DFT results

Sr3BeN2O (P4/mmm), (110) surface, 13.2 Å film by r2SCAN → EA 1.59 eV
TiCrN (#129), neutral Cr vacancy defect, 24-atom supercell by r2SCAN (remark: doubtful) → mean density of states in a window of roughly ±0.4 eV centred on E$_{F}$ 0.406 states/eV per atom, spin polarisation near the Fermi level -3.25 %, total spin magnetic moment of the cell 2.557 μB, largest single-site spin moment (m$_{max}$) 2.046 μB
Hf$_{4}$BiAsP$_{2}$ (#187), (11-20) surface plane, t$_{film}$ = 5.6 Å by PBEsol → E$_{vac}$ − E$_{F}$ 4.12 eV
ordered ZnS$_{0.8}$Te$_{0.2}$ (#82), (100) surface plane, t$_{film}$ = 17.4 Å by HISS → calculated minimum vertical band gap 3.100 eV